FePdPt in P3m1 | r2SCAN | bulk modulus: 203 GPa